Relaxed structures from a DFT study of interstitial H in Al2SbAs (P-4m2)

They can include metastable forms and reference structures, such as a clean host or a free molecule. Learned potentials proposed many of the starting structures, and made any amorphous part.

A periodic cell (Al24As12HSb12, charge +1), relaxed in DD-RSH-CAM:
49
Lattice="-4.1789 -8.3578 -5.9181 4.1789 -8.3578 5.9181 -8.3578 4.1789 5.9181" pbc="T T T"
As -6.292 -6.264 -2.952
H -2.178 -7.074 -2.075
Al -2.105 -12.596 -1.613
Al -6.285 -8.374 -1.633
Al -6.276 -4.174 -1.597
Al -2.091 -4.03 -1.567
Al -2.085 -8.858 -1.308
Sb -4.245 -8.378 0.035
Sb -8.364 -4.189 0.002
Sb -4.187 -4.184 -0.005
Sb -0.004 -0.003 0.003
Al -0.102 -14.6 1.525
Al -8.268 -2.084 1.546
Al -4.2 -10.482 1.618
Al 0.001 -10.454 1.614
Al -8.311 -6.281 1.575
Al -4.146 -6.261 1.594
Al -0.023 -6.252 1.597
Al -4.178 -2.096 1.584
Al -0.037 -2.096 1.576
As -10.459 -1.786 2.764
As -10.444 -6.376 2.887
As -6.241 -6.288 2.949
As -6.283 -10.463 2.971
As -2.095 -10.447 2.96
As -2.084 -6.274 2.971
As -6.247 -2.091 2.974
As -2.095 -2.108 2.953
Al -6.276 -12.543 4.326
Al -6.261 -8.372 4.314
Al -2.083 -8.363 4.323
Al 2.079 -8.329 4.327
Al -6.234 -4.199 4.293
Al -2.084 -4.184 4.326
Al -6.259 0.007 4.319
Sb -0.003 -8.362 5.925
Sb -8.367 -8.324 5.887
Sb -4.176 -8.34 5.913
Sb -8.285 -4.18 5.941
Sb -4.17 -4.179 5.913
Sb 0.002 -4.189 5.919
Sb -8.349 -0.003 5.908
Sb -4.168 -0.008 5.91
Al -4.168 -6.256 7.508
Al -0.019 -6.274 7.509
Al -4.176 -2.094 7.499
As -6.273 -2.107 8.85
As -2.093 -6.268 8.883
As -6.259 -6.203 8.864

A periodic cell (Al24As12HSb12, net moment 1 μB), relaxed in DD-RSH-CAM:
49
Lattice="-4.1789 -8.3578 -5.9181 4.1789 -8.3578 5.9181 -8.3578 4.1789 5.9181" pbc="T T T"
Al -4.148 -6.776 -4.008
H -4.139 -8.362 -3.167
As -6.315 -6.273 -2.925
Al -2.028 -12.572 -1.558
Al -6.277 -8.345 -1.55
Al -2.054 -8.349 -1.556
Al -6.255 -4.175 -1.586
Al -2.045 -4.151 -1.537
Sb -4.151 -12.525 -0.008
Sb -8.366 -8.351 0.034
Sb 0.028 -8.363 0.046
Sb -4.156 -8.332 0.02
Sb -8.345 -4.184 0.014
Sb -4.171 -4.184 0.017
Sb 0.02 -12.788 0.092
Sb 0.008 -3.936 0.105
Al 0.005 -10.551 1.573
Al -4.145 -10.431 1.576
Al -8.327 -6.269 1.615
Al -4.173 -6.265 1.625
Al 0.002 -6.175 1.574
Al -8.322 -2.084 1.594
Al -4.196 -2.085 1.6
Al 0.028 -1.624 1.882
As -6.232 -10.433 2.927
As -2.068 -10.457 2.957
As -10.358 -6.271 3.031
As -6.258 -6.281 3
As -2.069 -6.254 2.962
As -10.348 -2.079 3.023
As -6.265 -2.073 2.996
As -2.141 -2.061 2.999
Al -6.164 -12.544 4.219
Al 2.015 -8.374 4.204
Al -2.068 -8.356 4.306
Al -6.259 -4.178 4.339
Al -2.068 -4.17 4.326
Al -6.288 -8.388 4.357
Al -6.292 0.025 4.37
Sb -4.158 -8.369 5.902
Sb 0.02 -8.372 5.903
Sb -4.156 -4.179 5.921
Al -4.163 -6.28 7.491
Al 0.015 -6.275 7.474
Al -4.166 -2.092 7.509
As -6.265 -6.314 8.839
As -2.06 -6.298 8.839
As -6.271 -2.072 8.845
Sb -4.169 -4.184 11.569

A periodic cell (Al24As12HSb12, charge -1), relaxed in DD-RSH-CAM:
49
Lattice="-4.1789 -8.3578 -5.9181 4.1789 -8.3578 5.9181 -8.3578 4.1789 5.9181" pbc="T T T"
Al -4.113 -6.403 -4.222
H -3.922 -8.347 -2.941
As -6.246 -6.267 -2.927
Al -2.49 -8.358 -1.889
Al -2.038 -12.601 -1.577
Al -6.176 -8.357 -1.574
Al -6.242 -4.177 -1.57
Al -2.044 -4.119 -1.569
Sb -0.229 -8.358 -0.139
Sb -4.146 -12.529 0.02
Sb -8.315 -8.369 -0.019
Sb -8.338 -4.186 0.033
Sb -4.148 -4.182 0.03
Sb 0.005 -12.623 0.077
Sb -4.171 -8.339 0.129
Sb 0.006 -4.108 0.072
Al -0.004 -10.408 1.504
Al 0 -6.313 1.507
Al -4.15 -10.456 1.648
Al -8.303 -6.307 1.602
Al -8.3 -2.069 1.606
Al -4.151 -2.088 1.627
Al -4.153 -6.244 1.673
Al 0.068 -1.979 1.689
As -6.254 -10.453 2.983
As -2.041 -10.452 2.978
As -10.359 -6.376 2.968
As -6.25 -6.264 3.017
As -2.032 -6.255 2.979
As -6.236 -2.091 3
As -2.059 -2.086 2.989
As -10.358 -1.987 2.97
Al -6.243 -12.549 4.325
Al -2.053 -8.351 4.326
Al 2.1 -8.364 4.282
Al -2.071 -4.174 4.346
Al -6.286 -8.367 4.366
Al -6.351 -4.175 4.393
Al -6.28 0.002 4.367
Sb -4.148 -8.352 5.915
Sb 0.04 -8.362 5.934
Sb -4.187 -4.176 5.922
Al -4.166 -6.264 7.519
Al 0.031 -6.268 7.528
Al -4.165 -2.085 7.516
As -6.281 -6.257 8.843
As -6.277 -2.111 8.845
As -2.067 -6.282 8.884
Sb -4.173 -4.192 11.793

A periodic cell (Al24As12HSb12, charge +1), relaxed in HSE06:
49
Lattice="-4.1789 -8.3578 -5.9181 4.1789 -8.3578 5.9181 -8.3578 4.1789 5.9181" pbc="T T T"
As -6.277 -6.249 -2.967
As -2.099 -6.251 -2.941
Al -2.074 -12.581 -1.575
Al -2.083 -8.318 -1.574
Al -6.268 -4.165 -1.598
Al -2.106 -4.151 -1.597
Al -6.297 -8.257 -1.526
Sb -4.168 -12.528 0.004
Sb -4.173 -8.362 0.003
Sb 0.003 -8.361 0.021
Sb -8.348 -4.176 0.008
Sb -4.181 -4.181 0.001
Al 0.507 -2.092 1.304
Al 0.005 -14.611 1.619
Al -0.007 -10.457 1.594
Al -4.17 -10.443 1.592
Al -8.279 -6.253 1.607
Al -4.167 -6.267 1.583
Al 0.023 -6.294 1.624
Al -8.398 -2.079 1.578
Al -4.332 -2.09 1.556
H -1.292 -2.015 2.071
As -6.255 -10.438 2.944
As -2.087 -10.446 2.959
As -10.329 -6.268 3.029
As -6.224 -6.277 2.981
As -2.083 -6.288 2.95
As -6.345 -2.097 2.966
As -2.398 -2.079 3.157
Al -6.229 -12.516 4.295
Al -6.257 -8.371 4.336
Al -2.087 -8.366 4.324
Al 2.079 -8.393 4.326
Al -6.278 -4.186 4.33
Al -6.259 0 4.299
Al -2.099 -4.27 4.377
Sb -8.332 -12.476 5.885
Sb -8.345 -8.364 5.931
Sb -4.165 -8.354 5.918
Sb -0.001 -8.35 5.928
Sb -4.199 -4.184 5.936
Sb -8.351 -0.065 5.897
Sb -4.212 0.009 5.954
Al -4.179 -6.279 7.509
Al -0.008 -6.262 7.507
Al -4.169 -2.096 7.515
As -6.267 -6.271 8.867
As -2.092 -6.262 8.874
As -6.248 -2.117 8.894

A periodic cell (Al24As12HSb12, charge +1), relaxed in DD-RSH-CAM:
49
Lattice="-4.1789 -8.3578 -5.9181 4.1789 -8.3578 5.9181 -8.3578 4.1789 5.9181" pbc="T T T"
As -6.277 -6.249 -2.967
As -2.099 -6.251 -2.94
Al -2.073 -12.582 -1.576
Al -2.082 -8.318 -1.575
Al -6.268 -4.165 -1.598
Al -2.106 -4.151 -1.599
Al -6.297 -8.258 -1.529
Sb -4.167 -12.528 0.004
Sb -4.173 -8.363 0.003
Sb 0.004 -8.362 0.021
Sb -8.349 -4.176 0.008
Sb -4.181 -4.181 0.001
Al 0.504 -2.092 1.308
Al 0.004 -14.611 1.621
Al -0.007 -10.458 1.595
Al -4.17 -10.443 1.594
Al -8.279 -6.254 1.608
Al -4.167 -6.267 1.584
Al 0.023 -6.294 1.625
Al -8.398 -2.078 1.579
Al -4.33 -2.09 1.558
H -1.292 -2.013 2.064
As -6.255 -10.438 2.944
As -2.083 -6.289 2.95
As -2.086 -10.446 2.959
As -10.329 -6.269 3.031
As -6.223 -6.278 2.981
As -6.345 -2.097 2.967
As -2.394 -2.079 3.154
Al -6.23 -12.517 4.295
Al -6.257 -8.371 4.335
Al -2.087 -8.366 4.323
Al 2.079 -8.393 4.325
Al -6.278 -4.186 4.329
Al -6.26 0 4.298
Al -2.097 -4.268 4.373
Sb -8.333 -12.476 5.887
Sb -8.345 -8.365 5.932
Sb -4.165 -8.354 5.918
Sb -0.001 -8.35 5.928
Sb -4.198 -4.184 5.934
Sb -8.352 -0.066 5.898
Sb -4.212 0.008 5.953
Al -4.178 -6.278 7.509
Al -0.008 -6.261 7.509
Al -4.169 -2.097 7.515
As -6.267 -6.271 8.866
As -2.092 -6.262 8.875
As -6.247 -2.117 8.894
